Computed values

When the recoil ejection of Ga from the surface of amorphous InGaZnO4 with surface OH, after rearrangement (outward normal impulse on the gallium atom, bound to the surface via 4 oxygen neighbors and recessed 1.74 Å from the highest atom, recoil energy 16.41 eV, one trajectory in a 1.16 nm² cell at 0 K) is calculated with r2SCAN molecular dynamics (remark: a learned potential made the glass), the force pulling the Ga atom back toward the surface at 8.04 fs is 3.07 eV/Å, the force pulling the Ga atom back toward the surface at 16.53 fs is 5.02 eV/Å, the force pulling the Ga atom back toward the surface at 24.02 fs is 5.83 eV/Å, the force pulling the Ga atom back toward the surface at 34.52 fs is 4.44 eV/Å, the force pulling the Ga atom back toward the surface at 45.02 fs is 1.92 eV/Å and the force pulling the Ga atom back toward the surface at 57.02 fs is 1.99 eV/Å.